Computed values

Compound	Space group	Case	Theory	Remark	Formation energy E_f [eV]
Sc3CoAl5	#38	neutral V_Al center (6-fold site), vs. pure elements, 36 atoms/cell	r2SCAN	-	2.2
Ac2SiBr2	-	neutral Ac vacancy in a sheet, 35-atom cell, from the pure elements	PET-OMat-S (machine-learned potential)	-	4.9
BaSrSe2O6	#148	neutral Se_i center, vs. pure elements, 30 atoms/cell	SevenNet-l3i5 (machine-learned potential)	-	1.8
Rb5AgSb2	#166	neutral V_Sb center, vs. pure elements, 32 atoms/cell	PBEsol	-	2.8
NaBiTi2O6	R3	neutral Na vacancy, 40-atom cell, from the pure elements	r2SCAN	-	4.8
CaLaAgSi3	Fmmm	neutral Si interstitial, 24-atom cell, from the pure elements	r2SCAN	-	2.2
Cu2MnGeSe4	Pmn21	neutral Ge vacancy, 32-atom cell, from the pure elements	MACE-MPA-0 (machine-learned potential)	-	1.6
Ca2TaPt3Si4	#115	neutral V_Si center (site 2 of 3), vs. pure elements, 40 atoms/cell	HSE06	doubtful: it includes the strain energy of another functional's geometry	1.5
YbSi3	I4/mmm	neutral B interstitial, 64-atom cell, Yb-rich	MACE-MPA-0 (machine-learned potential)	-	1.0
SrMg2AuGa	#107	neutral Mg_Ga center, vs. pure elements, 25 atoms/cell	r2SCAN	-	0.9
TiTaNbIr	F-43m	neutral Nb-on-Ta antisite, 32-atom cell, from the pure elements	PBEsol	-	0.1
LaSc5Rh4	#123	neutral Sc_Rh center (site 2 of 2), vs. pure elements, 40 atoms/cell	MS-B86bl	doubtful: it includes the strain energy of another functional's geometry	3.3
FeCo3Al2	#123	neutral Al_Fe center, vs. pure elements, 24 atoms/cell	vdW-DF2	doubtful: it includes the strain energy of another functional's geometry	-1.2
Ta3WS7Se	#8	neutral N_i center, vs. pure elements, 36 atoms/cell	rVV10	-	1.3
Cd2HgTe3	#8	neutral V_Cd center (site 2 of 4), vs. pure elements, 36 atoms/cell	PET-MAD-S 1.6 (machine-learned potential)	-	2.4
Mg2Ni3In3	#193	neutral H_i center, vs. pure elements, 32 atoms/cell	r2SCAN+rVV10	-	-0.2
Y2Sc5GaN8	#21	neutral V_N center (next to 1 Ga, 4 Sc and 1 Y), vs. pure elements, 32 atoms/cell	MACE-MPA-0 (machine-learned potential)	-	2.1
RbBeF3	#19	neutral H_i center, vs. pure elements, 40 atoms/cell	HSE06	-	2.4
Pd9Ni2Te	P4/mmm	neutral Pd-on-Ni antisite, 24-atom cell, from the pure elements	MACE-MPA-0 (machine-learned potential)	-	-0.2
W2TiVO8	#10	neutral Vac_O center (next to 2 Ti and 1 W), vs. pure elements, 24 atoms/cell	r2SCAN+D3(BJ)	not the ground state	6.4
Sc2AlNbO7	#8	neutral Nb_Sc center, vs. pure elements, 33 atoms/cell	r2SCAN+D3(BJ)-ATM	-	4.6
Hf3Ta3NbC7	P1	neutral Ta vacancy (site 3 of 3), 28-atom cell, from the pure elements	r2SCAN	-	6.0
Cd3ZnS3Te	#156	neutral Te_S center (next to 4 Cd), vs. pure elements, 32 atoms/cell	PET-OMAD-S (machine-learned potential)	-	0.8
TaNb2P3	#8	neutral Nb_Ta center (site 2 of 2), vs. pure elements, 48 atoms/cell	PET-OMat-S (machine-learned potential)	-	-0.1
HgSe	Pnma	neutral Hg interstitial, 32-atom cell, Hg-rich	r2SCAN+D4	doubtful: it includes the strain energy of another functional's geometry	1.4
ScBiSe	#129	neutral H_i center, vs. pure elements, 24 atoms/cell	r2SCAN	-	0.4
HfTi4S10	#164	neutral V_S center (site 5 of 5), vs. pure elements, 45 atoms/cell	HSE06+D3(BJ)	doubtful: it includes the strain energy of another functional's geometry	4.4
LaTiSb2	#129	neutral V_La center, vs. pure elements, 32 atoms/cell	r2SCAN	doubtful	4.0
K2LaO6I	#225	neutral I_i center, vs. pure elements, 40 atoms/cell	MACE-MPA-0 (machine-learned potential)	-	5.0
ordered spinel LiAl5O8	-	neutral Al_Li center, vs. pure elements, 56 atoms/cell	PBEsol	-	5.7
InAl3As4	#156	neutral V_As center (site 2 of 4), vs. pure elements, 32 atoms/cell	LDA	doubtful: it includes the strain energy of another functional's geometry	3.6
S	P212121	neutral S vacancy (site 2 of 4), 32-atom cell, from the pure elements	rev-vdW-DF2	-	0.2